Calculated properties

HSE06 predicts that BaMn2O4 (space group P21/c) has a calculated minimum direct energy gap of 4.00 eV.